| Compound | Space group | Method | Result |
|---|---|---|---|
| orthorhombic PbSi₄C | Imm2 | SCAN | theoretical band gap 0.00 eV |
| Cu3Ir4Ga2 | P-3m1 | PBEsol | second-order elastic constant C33 403.0 GPa; second-order elastic constant C44 63.64 GPa; Poisson's ratio (Hill) 0.369; longitudinal wave speed cL in a polycrystal 4.671 km/s; polycrystalline shear wave velocity 2.128 km/s; elastic Debye temperature θD 303.1 K |